Simulation summary

Crystal & Case & Functional & Remark & Result \\
\hline
vacuum-separated ZrO2 (101) slab containing 5 cation planes and constructed from the tetragonal structure (space group P42/nmc) & indexed on a 3.6 × 3.6 × 5.2 Å cell, with 2 × (O replaced by 2 F) on each face per 45 Å² cell & one-shot HSE06 on r²SCAN+rVV10 orbitals and geometries & this method missed its lab check; the k-mesh can miss a band edge & ionization energy (IE) from the bulk VBM to the mean vacuum level of the two faces 9.82 eV \\
free-standing (101) slab of polar orthorhombic (Pca21) HfO2 with 8 cation layers & polar axis c, at -1.5% biaxial strain, with 1 × (OH⁻ added on the positive face and H⁺ added on the negative face) per 35 Å² cell & r²SCAN+rVV10 & not checked against measurements; sensitive to the arrangement of H; the k-mesh can miss a band edge & ionisation potential at the positive polar surface 6.17 eV; ionization potential of the negatively polarized surface 6.05 eV; electron affinity E_vac − E_C on the side with positive bound polarization charge 1.76 eV; electron affinity of the negative polar surface 1.64 eV; calculated band gap E_g (counting any surface states) 4.41 eV \\